Simulation summary

When a single Mo adatom on two layers of pseudomorphic Nb on Ta(110) is calculated with r²SCAN+rVV10 (remark: the added element's arrangement is assumed), the nearest-neighbour distance to Nb at the preferred adsorption site is 2.40 Å, the zad − z_top(clean) at the lowest-energy site is 1.63 Å, the Bader charge in the most favourable adsorption site is -0.50 e and the adatom local spin magnetic moment, magnitude, by Hirshfeld analysis at the energetically most favourable site is 0.00 μ_B.

We ran rev-vdW-DF2 on PF3 adsorbed on I-precovered Ru(0001) with 2.5 I atoms per nm² (1.59 nm² of surface per periodic cell) (remark: this method missed its lab check on clean surfaces; the layer rearranges into a lower form than its reference; the search may have missed a lower arrangement of the layer) and found that its adsorbate binding energy (negative = attractive) is -1.87 eV.

When the CH2CH2CH2CH2CH ring adsorbed on Ni(111) is calculated with rev-vdW-DF2 (remark: this method missed its lab check), the formation energy w.r.t. CH4(g) + H2(g) is 3.63 eV.

When an O atom (bonded to 2 In, 1 Ga and 1 Zn; 3.63 Å from the defect) at an O vacancy (charge 0; the missing O was bonded to 1 In and 2 Ga; nearest metals Ga at 1.7 Å, In at 1.9 Å, Ga at 2.4 Å, In at 3.3 Å and Ga at 3.4 Å) in melt-quenched amorphous InGaZnO4 (quench rate 3 K/ps) is calculated with HSE06 on r²SCAN geometries (remark: such values missed their lab check; a learned potential made the glass), the ¹⁷O quadrupolar coupling constant C_Q is -3.28 MHz.

When initially clean AlN(10-10) with 6.5 adsorbed HF molecules per nm² (simulation cell with a 0.93 nm² cross-section parallel to the surface) is calculated with r²SCAN+rVV10 (remark: from a provisional projection), the mean ICOHP of the intact N–Al back bonds before modification, for surface N bonded to 1 H of the added atoms is -6.81 eV and the average N-Al back-bond ICOHP after surface modification (unbroken bonds, surface N with 1 added H) is -5.56 eV.

When the gas-phase ion-pair formation e⁻ + SnMe3(CF3) → SnMe2(CF3)⁺ + CH3⁻ + e⁻ is calculated with PBE0-D3(BJ)//ωB97X-D3(BJ) (remark: not checked against measurements), the Eth (thermochemical, 0 K) is 10.08 eV.

We ran r²SCAN+rVV10//rev-vdW-DF2 on AlH(CH3)2* dissociation into AlH(CH3)* and CH3* on the Al/Ir-terminated IrAl(110) surface (remark: the same calculation in rev-vdW-DF2 missed its lab check; a bond is so stretched that an adsorbate may be little more than its pieces; it probably has a faster way to split) and found that its reaction barrier measured from the adsorbed reactant is 0.28 eV.

We ran r²SCAN+rVV10 on a free-standing (001) film of 10 cation layers cut from rutile (P42/mnm) TiO2 (bare) (remark: not checked against measurements; the k-mesh can miss a band edge) and found that its ionisation energy (mean of both faces) is 6.29 eV, its E_vac − E_CBM averaged over both faces is 3.70 eV and its calculated Eg (counting any surface states) is 2.59 eV.

We ran r2SCAN on an O atom (bonded to 1 In, 2 Ga and 1 Zn; 3.73 Å from the defect) at interstitial H (charge +1; as a hydroxyl; nearest metals Zn at 2.2 Å, Ga at 2.4 Å, Zn at 2.4 Å, In at 2.6 Å and In at 2.8 Å) in amorphous mixed oxide of indium, gallium and zinc in the atomic proportions 2:1:1 (remark: such values missed their lab check; a learned potential made the glass) and found that its ¹⁷O quadrupolar coupling constant C_Q is 3.77 MHz and its EFG asymmetry parameter η is 0.80.

We ran r²SCAN+rVV10 on O3 adsorbed on a-Si2N2O (1.7 NH2 nm⁻², 3.4 OH nm⁻², 3.4 NH nm⁻²) (coverage 0.85 per nm², reacted: split into O2 (on Si) and NOH2 (with NH2 from the surface, unbound), 1 O-O bond opened) (remark: not checked against measurements; one small patch, and a learned potential made the glass; the surface is metastable, as it has a lower form; other products may be lower) and found that its E_ads for reactive adsorption from the gas phase (negative if exothermic) is -1.77 eV.

When an isolated pair of neutral Br and Sn atoms (lowest electronic state found) is calculated with scalar-relativistic r²SCAN, the energy of the next electron configuration found above the lowest at 0.8 Å separation is 0.40 eV.

When an O atom (neighbours Ga at 1.88 Å (which has 4 O), Ga at 2.05 Å (5 O), In at 2.27 Å (6 O), In at 2.44 Å (6 O); 3.56 Å from the defect) at interstitial H (charge -1; as H on metal; nearest metals In at 1.9 Å, In at 2.0 Å, Ga at 2.6 Å, In at 2.9 Å and Ga at 3.4 Å) in amorphous In-Ga oxide (In:Ga = 1:1) is calculated with LAK on r²SCAN geometries (remark: such values missed their lab check; a learned potential made the glass; usually not the lowest form at this charge; includes a lasting rearrangement of the glass; the sign means little, as η is near 1), the ¹⁷O quadrupolar coupling constant C_Q is -3.64 MHz and the EFG asymmetry parameter η is 0.92.

When an N atom (in C9H17HfN2; bonded to 2 C and Hf, and to Hf of the surface; one of 2 alike) of the adsorbed product of the step O-H* + HfCp(NMe2)3 → O-Hf(C5H5)(NMe2)2* + HNMe2 on hydroxylated m-HfO2(-111) slab with 2.3 singly coordinated and 2.3 bridge-bonded OH groups per nm² of surface (areal coverage of 0.76 per square nanometer) is calculated with r²SCAN on r²SCAN+rVV10 geometries (remark: the product may have lower forms), the Bader atomic charge q(N) in the electronic ground state is -1.30 e, the final-state Bader charge of N, including the core-hole charge is -1.21 e, the extra electrons in the adsorbate's Bader volumes with the core hole relative to the ground state (overestimate of charge transfer) is 0.22 and the max–min spread in initial-state N 1s chemical shifts among like atoms is 0.11 eV.

When a pair of neutral Si and Ba atoms in vacuum (lowest electronic state found, classical scattering, repulsive part of the potential, vs. center-of-mass energy) is calculated with scalar-relativistic r²SCAN (remark: not checked against measurements), the momentum transfer cross-section σmt at a collision energy of 100 eV is 4.65 Å², the momentum transfer cross-section σmt at a collision energy of 300 eV is 2.64 Å², the momentum transfer cross-section σmt at a collision energy of 1000 eV is 1.29 Å² and the momentum transfer cross-section σmt at a collision energy of 3000 eV is 0.609 Å².

When the reaction Ir(hfac)(CO)* → Ir(hfac)* + CO* on Ir(211) (hfac: hexafluoroacetylacetonate) is calculated with RPBE//rev-vdW-DF2 (remark: this method puts whole depositions too far uphill), the energy change of the surface reaction, each species adsorbed on its own is -0.75 eV.

When a 5-layer stack of WSe2 in AbA CaC AbA BcB CaC stacking (anion positions in capital letters, lowest atomic plane first) is calculated with LDA (remark: not checked against measurements), the in-plane lattice parameter a constrained to the monolayer value is 3.252 Å, the dipole potential step (upper vacuum relative to lower vacuum) is -131.4 mV and the P_2D (out of plane, positive upward) is -1.163 pC/m.